Compound & System & Method & Result \\
\hline
beta-trisilicon tetranitride & $\mathrm{Al_{Si}}$–$\mathrm{V_{N}}$ center, charge -1, spin 1/2, on the N site with 3 Si at a mean 1.73 Å, about Cs symmetry, nucleus: N with 3 Si at 1.73 to 1.76 Å, 3.6 Å from the atom with the most spin, mean of 2 alike & DD-PBE0 on HSE06 geometries & ¹⁴N isotropic hyperfine coupling constant 8.72 MHz; ¹⁴N anisotropic hyperfine constant b (A∥ = a + 2b) 0.81 MHz; e²Qq/h (¹⁴N) -2.36 MHz; local spin population from Voronoi analysis 0.015 electrons \\
GaN (gallium mononitride) & point defect $\mathrm{Ga_{N}}$, charge +1, spin 3/2, about C3v symmetry, nucleus: N with 4 Ga at 1.92 to 1.96 Å, 3.26 Å from the atom with the most spin, mean of 9 alike & HSE06 & ¹⁴N isotropic hyperfine coupling constant 5.27 MHz; ¹⁴N anisotropic hyperfine constant b (A∥ = a + 2b) 1.29 MHz; e²Qq/h (¹⁴N) 0.46 MHz; electric field gradient asymmetry parameter 0.28; local spin population from Voronoi analysis 0.073 electrons; local s-channel spin population (PAW-sphere projection) 0.006 electrons \\